Computed values

* an O vacancy with added 2 Cl near the interface of amorphous SiO2 on amorphous InGaZnO4, 1.3 Å into the amorphous InGaZnO4 from interface 1: DFT-r2SCAN (remark: one site in one model; a lower structure may be missing; its depth differs with its charge; not checked against measurements) total energy gain from adding 2 free Cl atoms, with the Fermi level in the middle of the gap of amorphous InGaZnO$_4$ 2.55 eV, E$_{bind}$(2 Cl) referenced to free atoms, positive for binding, at E$_F$ = E$_C$ of a-InGaZnO$_4$ 4.06 eV